Simulation summary

r²SCAN on PBEsol geometries predicts that randomly placed Ge atoms on Si sites in MoSi2 (space group I4/mmm) (12.2 defects per 100 lattice sites, i.e. 18% of the Si sublattice) has a density of states at the Fermi level of 0.067 states/(eV atom). B2GP-PLYP-D3(BJ)//ωB97X-D3(BJ) gives the MoCl2 + S⁻ channel of DEA to gaseous MoSCl2 (remark: not checked against measurements; spin-contaminated) a thermochemical threshold energy at 0 K of 2.76 eV.